Simulation summary

tetragonal AlNb₂Ta in P4/mmm, (110) surface plane, thickness t = 7.2 Å / rev-vdW-DF2 / density of states within about 0.2 eV of the Fermi level 1.194 states/eV per atom
AuSn2Bi in R-3m, (11-20) surface, 6.4 Å film / r2SCAN (remark: doubtful) / density of states within about 0.2 eV of the Fermi level 0.527 states/eV per atom